Formula	Space group	Case	experiment	Theory	Remark	Result
F6PdRb2	P-3m1	-	-	vdW-DF2	doubtful	hole effective mass (harmonic mean over directions) 6.872 m_0
B4HfY	Immm	-	-	DFT (PBEsol)	-	bulk resistivity at room temperature 8 micro-ohm cm
CuIrSc2	Fm-3m	-	-	vdW-DF-cx	-	mean atomic volume 16 Å³ per atom
B1 PbS	-	-	band gap = 0.41 eV (cubic, 298 K)	HSE06 hybrid DFT	-	calculated electronic band gap 0.9 eV
As2BaHf2	I4/mmm	-	-	HSE06 hybrid DFT	-	bulk modulus B0 56 GPa
AuClO2Sr2	R-3m	-	-	r2SCAN+D3(BJ)	-	mean atomic volume 22 Å³ per atom
CuPd5Ti2	I4/mmm	-	-	PET-OMat-S (machine-learned potential)	-	G_Hill 70.31 GPa; E_VRH 185.5 GPa; frequency of the highest optical mode at Γ in the computed cell 235.9 1/cm; Hill-averaged Poisson ratio 0.319; polycrystalline longitudinal elastic wave velocity vl 5.232 km s⁻¹; shear sound speed (polycrystalline) 2.698 km s⁻¹
Ca3PbS4	P4/mmm	under an applied pressure of 4 GPa	-	DFT-LDA	doubtful	average high-frequency dielectric constant 8.460; directionally averaged long-wavelength refractive index 2.909
SSe2Y2	P-1	-	-	DFT (PBEsol)	-	mean atomic volume 27 Å³ per atom
CuPdPtTa	I-4m2	-	-	SevenNet-0 (machine-learned potential)	-	bulk modulus B0 223 GPa
CdCl3Rb	P6_3/mmc	under biaxial strain of +1.5% in the (10-10) plane, other dimensions fixed	-	DFT (PBEsol)	-	ΔE vs. the undeformed cell 1.466 meV atom⁻¹; avg. in-plane stress (+ = tension) 0.530 GPa
CsH6RuY	F-43m	-	-	MACE-MPA-0 (machine-learned potential)	-	mean atomic volume 12 Å³ per atom